At the DFT-r2SCAN level, CsIrS2 [P63/mmc, hexagonal] shows an elastic constant C13 of 40.74 GPa, an elastic constant C33 of 101.8 GPa, an elastic constant C44 of 35.15 GPa, a Poisson's ratio (Hill average) of 0.261, a longitudinal speed of sound in a polycrystal of 4.302 km/s and a transverse speed of sound in a polycrystal of 2.445 km/s.

According to DFT-PBEsol, ScPt2Cd [P4/mmm, tetragonal] (on the lattice of ScPt2Zn) has an elastic constant C13 of 178.2 GPa, an elastic constant C33 of 387.5 GPa, an elastic constant C44 of 96.18 GPa and a Poisson's ratio (Hill average) of 0.395.

At the DFT-PBEsol level, ScS (scandium monosulfide) [P63/mmc, hexagonal] shows an elastic constant C13 of 81.71 GPa, an elastic constant C33 of 209.8 GPa, an elastic constant C44 of 93.77 GPa, a Poisson's ratio (Hill average) of 0.238, a longitudinal speed of sound in a polycrystal of 7.415 km/s and a transverse speed of sound in a polycrystal of 4.347 km/s.

According to DFT-r2SCAN, Ba4SbTe2I [I4/mmm, tetragonal] has an elastic constant C13 of 8.50 GPa, an elastic constant C33 of 57.46 GPa, an elastic constant C44 of 10.39 GPa, a Poisson's ratio (Hill average) of 0.255, a longitudinal speed of sound in a polycrystal of 3.152 km/s and a transverse speed of sound in a polycrystal of 1.807 km/s.

At the DFT-r2SCAN level, MgSnC2N4 [R-3m, rhombohedral] shows an elastic constant C13 of 71.95 GPa, an elastic constant C33 of 264.3 GPa, an elastic constant C44 of 12.03 GPa, a Poisson's ratio (Hill average) of 0.385, a longitudinal speed of sound in a polycrystal of 5.472 km/s and a transverse speed of sound in a polycrystal of 2.368 km/s.

At the DFT-PBEsol level, Ta2CrRu [P4/mmm, tetragonal] shows an elastic constant C13 of 157.9 GPa, an elastic constant C33 of 467.5 GPa, an elastic constant C44 of 79.42 GPa, a Poisson's ratio (Hill average) of 0.322, a longitudinal speed of sound in a polycrystal of 5.294 km/s and a transverse speed of sound in a polycrystal of 2.713 km/s.

According to DFT-HSE06, MnScSb2 [P-3m1] has an elastic constant C13 of 48.35 GPa, an elastic constant C33 of 104.7 GPa, an elastic constant C44 of 43.97 GPa, a largest spin moment on one atom of 4.393 μB, a Poisson's ratio (Hill average) of 0.304 and a longitudinal speed of sound in a polycrystal of 4.099 km/s.

According to DFT-r2SCAN, RhNi4 [I4/mmm, tetragonal] has an elastic constant C13 of 177.2 GPa, an elastic constant C33 of 296.1 GPa, an elastic constant C44 of 150.7 GPa, a largest spin moment on one atom of 0.877 μB, an orbital moment of the most magnetic element of 0.059 μB and a Poisson's ratio (Hill average) of 0.289.